Simulation summary

At the DD-PBE0 level, the N₂ interstitial in amorphous InGaZnO₄ with a low mass density of 5.24 g cm⁻³ (relative to N₂ gas with EF at the conduction band minimum, for a void-adjacent site whose q = 0 configuration is molecular N₂ with neither N metal-bound) (remark: a learned potential made the glass; not checked against measurements; without dispersion; one site in one model) shows an energy required to form the defect in charge state 0 of 0.06 eV.

According to rev-vdW-DF2, cyclo[CH2CH2CH2CH2CH] adsorbed on Ni/Si-terminated NiSi(010) (axes b < a < c) (remark: this method missed its lab check) has an E_f (vs. CH₄(g), H₂(g)) of 2.89 eV.

At the optB88-vdW//rev-vdW-DF2 level, incoming H atom adsorbed on Rh(111) with 2.0 CN per nm² already on the surface (A = 1.01 nm²) (remark: the same calculation in rev-vdW-DF2 missed its lab check on clean surfaces) shows an E_f [reference species: H₂(g)] of -0.42 eV and a ΔE_ads relative to the clean surface (positive = weaker adsorption) of 0.04 eV.

According to HSE, absorbed moisture (a single H2O, molecular or as two -OH groups) in amorphous indium-gallium-zinc oxide with a metal atom ratio of 3:1:1 (at a site beside a void where it rests at charge 0 as two hydroxyls, with O bonded to In at 2.15 Å, In at 2.19 Å, In at 2.23 Å, and O bonded to Ga at 2.14 Å, In at 2.25 Å, In at 2.32 Å, Fermi level at the conduction band minimum, against water vapour) (remark: a learned potential made the glass; not checked against measurements, and a related check on crystals missed; without dispersion; one site in one model) has an energy required to form the defect in charge state 0 of -1.07 eV.

At the RPBE//rev-vdW-DF2 level, CH₃NH on (131)-oriented C54 TiSi₂ with a mixed Si/Ti terminating layer (crystal axes chosen so that a < b < c) (remark: the same calculation in rev-vdW-DF2 missed its lab check) shows a formation energy taking CH₄(g), NH₃(g) and H₂(g) as reference states of 0.52 eV.

According to rev-vdW-DF2, the Ni(CH₃N(CH₂)CH₂CH₂N(CH₃)CH₃) adsorbate on the NiAl(110) slab with a terminating layer of Al and Ni (remark: this method missed its lab check) has a formation energy referenced to solid Ni and gas-phase CH₄, NH₃ and H₂ of 5.46 eV.

According to HISS, the fluorine-on-oxygen substitutional defect in amorphous indium-gallium-zinc oxide (In:Ga:Zn molar ratio of 10:1:1) (O site with d(O–Ga) = 1.86 Å and d(O–In) = 2.18, 2.24, 2.28 Å in the defect-free cell, εF at CBM, μ = ½E(F₂) and ½E(O₂)) (remark: a learned potential made the glass; not checked against measurements; one site in one model) has an energy required to form the defect in charge state -1 of 0.35 eV.

At the RPBE//rev-vdW-DF2 level, TaH2(NH2)Cp2 adsorbed on N-terminated ε-TaN(10-11) (remark: the same calculation in rev-vdW-DF2 missed its lab check) shows a formation energy referenced to solid Ta and gas-phase CH₄, NH₃ and H₂ of 10.39 eV.

At the RPBE//rev-vdW-DF2 level, CH2CCHCH adsorbed on Ru(10-15) (remark: the same calculation in rev-vdW-DF2 missed its lab check) shows an E_f (vs. CH₄(g), H₂(g)) of 4.46 eV.

At the optB88-vdW//rev-vdW-DF2 level, cyclo[CCHCH(O)CHCHCH] adsorbed on Mo(110) (remark: the same calculation in rev-vdW-DF2 missed its lab check; some starts fell apart, so it may be short-lived) shows a formation energy taking H₂O(g), CH₄(g) and H₂(g) as reference states of 4.35 eV.

At the rev-vdW-DF2 level, CF₃C(O)CCO on Ir(211) (remark: this method missed its lab check) shows a formation energy (gas-phase reference states: H₂O, CH₄, HF, H₂) of 6.14 eV.

According to r²SCAN, O_i defect in amorphous In-Ga-Zn oxide, cation ratio In:Ga:Zn = 1:3:6 (at a site where it rests at charge 0 as a peroxide ion, with O bonded to Ga at 1.92 Å, Zn at 2.02 Å, and O bonded to Zn at 2.05 Å, Zn at 2.06 Å, In at 2.65 Å, Fermi level at the conduction band minimum, against ½O2) (remark: a learned potential made the glass; not checked against measurements, and a related check on crystals missed; one site in one model) has an energy required to form the defect in charge state 0 of 0.99 eV and an energy required to form the defect in charge state -2 of -0.83 eV.